| Compound | Symmetry | Functional | Result |
|---|---|---|---|
| Al8Cu4Yb | I4/mmm | r²SCAN | distance between the nearest copper and aluminum atoms 2.54 angstrom; dNN(Cu–Cu) 2.54 angstrom; distance between the nearest ytterbium and aluminum atoms 3.03 angstrom |
| HfMgNa2S4 | P2/m | r²SCAN | distance between the nearest hafnium and sulfur atoms 2.53 angstrom; distance between the nearest magnesium and sulfur atoms 2.60 angstrom; distance between the nearest sodium and sulfur atoms 2.80 angstrom |
| Rb3Cd2MnF9 | P-3m1 | r2SCAN+U | distance between the nearest manganese and fluorine atoms 2.11 angstrom; distance between the nearest cadmium and fluorine atoms 2.21 angstrom; distance between the nearest rubidium and fluorine atoms 3.07 angstrom |
| AlPt6La2B | I4mm | r²SCAN | distance between the nearest platinum and boron atoms 2.13 angstrom; distance between the nearest platinum and aluminum atoms 2.34 angstrom; distance between the nearest lanthanum and platinum atoms 3.00 angstrom |